{"compound": "Pb3WO6 (lead tungsten oxide)", "space_group": "C2/c", "method": "r2SCAN+rVV10", "volume [Å3/atom]": 16.4}
{"compound": "Ta2O2(Se2O5)(SeO3)2", "space_group": "Pc", "method": "r2SCANh", "calculated minimum direct band gap [eV]": 3.91, "mass density [g/cc]": 5.45, "decomposition energy ΔE_d (compound minus competing phases) [meV per atom]": 9}
{"compound": "intermetallic Mo7Tc", "space_group": "P4/mmm", "method": "linear response in r2SCAN", "EPC constant λ": 0.86}
{"compound": "luzonite-type InGa3P4", "space_group": "P-43m", "method": "r2SCANh", "total magnetic moment per atom [μ_B/atom]": 0.00}
{"compound": "Ba3Si2As4", "space_group": "C2/c", "system": "temperature: 300, grain: 20, mass of: Ba, mass: 87.6", "method": "Boltzmann equation in r2SCAN+rVV10, with Ba's mass set to 87.6", "wave-like tunneling fraction of the lattice thermal conductivity at 300 K from the Boltzmann transport equation in r2SCAN with the mass of one element altered [%]": 11.00, "four-phonon contribution to the total scattering rate of heat-carrying phonons at 300 K with one element's mass modified (BTE, r2SCAN) [%]": 12.0, "κ-weighted median phonon MFP at 300 K with mass substitution on one element (Boltzmann transport, r2SCAN meta-GGA) [nm]": 18.8, "lattice thermal conductivity along the a axis at 300 K from the Boltzmann transport equation in r2SCAN with the atomic mass of one element changed [W/m-K]": 1.91, "phonon thermal conductivity along the b axis at T = 300 K from r²SCAN Boltzmann transport calculations with the mass of one atomic species modified [W/m-K]": 1.60, "phonon thermal conductivity in the c direction at 300 K from the BTE with r2SCAN force constants and one element assigned a different mass [W/m-K]": 1.69}
{"compound": "InSiS3", "space_group": "P-31m", "method": "r2SCAN+rVV10", "mass density [g/cc]": 3.63, "decomposition energy ΔE_d (compound minus competing phases) [meV per atom]": -1, "cohesion energy [eV/atom]": 4.07}
{"compound": "AgCd2F5 (silver cadmium fluoride)", "space_group": "Cmcm", "method": "r2SCAN0", "volume [Å3/atom]": 16.1}
{"compound": "CdAlSbTe", "space_group": "R3m", "method": "HSE06, of the electrons alone, at long wavelengths", "Δn": 0.041, "index of refraction": 2.944}
{"compound": "wurtz-stannite AgCd2GaS4", "method": "r2SCAN meta-GGA", "remark": "without LO-TO splitting", "highest Γ-point phonon frequency [1/cm]": 348}
{"compound": "Sr2TmTaO6 (strontium thulium tantalum oxide)", "space_group": "P2_1/c", "method": "Boltzmann equation in r2SCAN", "proportion of κ_L due to wave-like phonon tunnelling at 300 K (Boltzmann equation, r2SCAN) [%]": 14.47, "r2SCAN anisotropy ratio (max/min) of the lattice thermal conductivity κ_L at 300 K": 1.05, "lowest directional κ_L at 300 K (r2SCAN) [W/m-K]": 3.36, "average frequency-normalised phonon broadening at 300 K at the r2SCAN level [%]": 2.9, "isotropic average of the lattice thermal conductivity tensor at 300 K (Boltzmann transport, r2SCAN meta-GGA) [W/m-K]": 3.42}
{"compound": "Na4Ca2MgSi2N6", "space_group": "C2/m", "method": "r2SCAN meta-GGA", "total magnetic moment per atom [μ_B/atom]": 0.00}
{"compound": "Zr2BN", "space_group": "Cmcm", "method": "r2SCAN meta-GGA", "compression modulus [GPa]": 210}